Computed values

formula  symmetry  method  result  experiment
Cu2NiSiO5  C2/m  DFT-r2SCAN  B0 133 GPa  -
BaCuTeF  #129  DFT-HSE06  calculated direct band gap 1.89 eV  band gap = 2.3 eV (P4/nmm, 298 K, bulk)
Mg2Si2AsP3  #5  DFT-r2SCAN  ρ 2.64 g/cm^3; E_hull (compound itself excluded from the hull) 3 meV per atom; cohesive energy per atom 3.72 eV per atom  -
BiCuOS  P4/nmm  AFQMC on cohesion (with the RPA's size correction)  atomisation energy per atom calculated with AFQMC 3.732 eV per atom; relative correlation contribution to the cohesive energy 64 %  -